DFT results

Mg in place of one N atom in the top plane of the N-terminated ε-TaN(10-11) surface, Mg relaxes off the site by r2SCAN+rVV10 on rescaled rev-vdW-DF2 geometries (remark: the same calculation in rev-vdW-DF2 missed its lab check on pure metals; reference state: metastable, as a structure with a displaced host atom lies over 1 eV lower) => E_segr from a like site at 4.8 Å depth to this site (negative if exothermic) -8.65 eV
Hf (P63/mmc), Ag on Hf's site at the I2 stacking fault on (0001) by DFT-r2SCAN (remark: not checked against measurements) => E_seg at the site nearest the fault plane, negative for binding -0.258 eV
hexagonal Os (#194), F_i at the I2 fault lying in the (0001) plane by PBEsol on r2SCAN geometries (remark: not checked against measurements) => E_seg at the most favorable fault site, negative for attraction to the fault -2.218 eV
cubic ZrN (zirconium nitride) (#225), substitutional Cr on the Zr site at the coherent (111) twin boundary with the mirror plane on the cation layer by RPBE on r2SCAN geometries (remark: not checked against measurements) => E_seg at the site nearest the fault plane, negative for binding 0.285 eV, ΔE_seg (most favorable site near the fault, negative = segregation favored) -0.034 eV
δ-Ni2Si(100) slab in which one Si atom 3.1 Å below the Ni-terminated surface is replaced by Nb, indices refer to a cell with b < a < c by rev-vdW-DF2 (remark: this method missed its lab check on pure metals; reference state: metastable, as a structure with a displaced host atom lies lower) => E_segr from a like site at 3.5 Å depth to this site (negative if exothermic) -0.01 eV
substitutional H at the Co site 3.0 Å below the Co/Si-terminated CoSi(100) surface, H off-centre in the vacancy, vacancy formation energy included by RPBE on rescaled rev-vdW-DF2 geometries (remark: the same calculation in rev-vdW-DF2 missed its lab check on pure metals) => E_segr from a like site at 4.3 Å depth to this site (negative if exothermic) -0.10 eV
Nb in place of one Ti atom 2.2 Å below the Ti(0001) surface by rev-vdW-DF2 (remark: this method missed its lab check on pure metals; magnetic, but relaxed without spin; reference state: magnetic, but relaxed without spin) => E_segr from a like site at 4.5 Å depth to this site (negative if exothermic) 0.02 eV